Computed values

Task: estimate the v2-sregTM result for RuPt (space group P4/mmm).
Answer: electronic density of states near the Fermi level (within about 0.4 eV) 1.345 states/eV per atom

Task: estimate the BLYP result for delta-MoN (space group P63mc).
Answer: electronic density of states near the Fermi level (within about 0.4 eV) 0.404 states/eV per atom

Task: estimate the HISS result for Ni10PtFe (space group C2/m) (-0.8% uniaxial strain along [010]).
Answer: electronic density of states near the Fermi level (within about 0.4 eV) 0.183 states/eV per atom, spin polarization near EF 5.44 %, max. atomic spin moment ms 3.489 Bohr magnetons, strain energy Es 0.238 meV atom⁻¹ and applied uniaxial stress (σ > 0 for tension) -0.949 GPa

Task: estimate the r2SCAN+rVV10 result for Ni4PtMn (space group P2/m).
Answer: electronic density of states near the Fermi level (within about 0.4 eV) 0.776 states/eV per atom, spin polarization near EF -50.84 % and max. atomic spin moment ms 3.777 Bohr magnetons

Task: estimate the PBEsol+SOC result for L12 TaCo3 (space group Pm-3m).
Answer: electronic density of states near the Fermi level (within about 0.4 eV) 1.097 states/eV per atom

Task: estimate the PBEsol result for Pb6S5 (space group C2/m) (-1% biaxial strain in the (001) plane).
Answer: electronic density of states near the Fermi level (within about 0.4 eV) 0.210 states/eV per atom, strain energy Es 0.680 meV atom⁻¹ and mean biaxial stress (tension positive) -0.408 GPa

Task: estimate the r2SCAN result for AuPtRuV (space group Pmmm) (remark: doubtful).
Answer: electronic density of states near the Fermi level (within about 0.4 eV) 0.774 states/eV per atom, spin polarization near EF 65.31 %, maximum zone-centre vibrational frequency of the computational cell 228.7 cm^-1 and max. atomic spin moment ms 1.700 Bohr magnetons

Q: What does rSCAN give for In7N3Sb4 (space group R3) (at 6 GPa)?
A: The electronic density of states near the Fermi level (within about 0.4 eV) is 0.183 states/eV per atom.

Q: What does HSE06 give for Ni6Zr2HfSc3 (space group C2/m) (-1% biaxial strain in the (001) plane)?
A: The electronic density of states near the Fermi level (within about 0.4 eV) is 0.537 states/eV per atom, the strain energy Es is 1.637 meV atom⁻¹ and the mean biaxial stress (tension positive) is -1.660 GPa.

Q: What does PBEsol give for Bi4Au3AgSr4 (space group Cm)?
A: The electronic density of states near the Fermi level (within about 0.4 eV) is 0.106 states/eV per atom and the alloy formation enthalpy from the P63mc parent compounds SrAuBi and SrAgBi is 0.797 meV atom⁻¹.

Q: What does r2SCAN+SOC give for YMgTeSe (space group Cm)?
A: The electronic density of states near the Fermi level (within about 0.4 eV) is 0.469 states/eV per atom.

Q: What does HSEsol give for WMo4 (space group P-1)?
A: The electronic density of states near the Fermi level (within about 0.4 eV) is 0.457 states/eV per atom.